First-principles data

Calculations on a surface Hf atom (bonded to 6 O, and to N of the adsorbate; 3.2 Å below the adsorbate-free surface's top heavy atom) beside intact adsorbed HNEtMe on a-HfO2 functionalized with OH at 6.7 groups/nm² (coverage 0.84 per nm²) with HSE06 ΔSCF on r²SCAN+rVV10 geometries (remark: its lab check passed, but had no case like this; one small patch, and a learned potential made the glass; less sure for a transition metal in a compound) yield a core-level Hf 4f7/2 binding-energy shift (relative to the substrate's own line) of 0.23 eV.